{"formula": "Ca1 F9 K1 V2", "sg": "C222_1, orthorhombic", "xc": "r2SCAN+U", "shear modulus [GPa]": 25, "Young's modulus [GPa]": 64}
{"formula": "CrB-type VB", "xc": "r2SCAN meta-GGA", "shear modulus [GPa]": 247, "Young's modulus [GPa]": 577}
{"formula": "TaRu3", "sg": "Pm-3m", "xc": "r2SCAN meta-GGA", "shear modulus [GPa]": 137, "Young's modulus [GPa]": 358}
{"formula": "Mn2 P2 Sr1", "sg": "I4/mmm, tetragonal", "xc": "r2SCAN meta-GGA", "shear modulus [GPa]": 29, "Young's modulus [GPa]": 74}